LaEuGe$_2$O$_7$ (space group C2) was studied in DFT (r2SCAN), where its number of electrons in occupied 2p states per O atom equals 4.9 and its barycentre of the filled part of the O 2p band referenced to the valence band edge E$_v$ equals -2.17 eV.
La$_3$SnS$_2$ (space group Immm) was studied in r2SCAN+rVV10, where its ρλ along the worst axis equals 32.4 ×10⁻¹⁶ Ω m².
PtCu$_5$Ga$_2$ (space group Pbam) was studied in DFT (r2SCAN), where its density of states at the Fermi level equals 0.31 per eV per atom.
wurtzite-derived Mg$_2$PN$_3$ was studied in DFT (r2SCAN), where its m$_h$* (∥ c) equals 0.84 m_e, its hole effective mass along the a axis equals 1.5 m_e and its hole effective mass along b equals 1.9 m_e.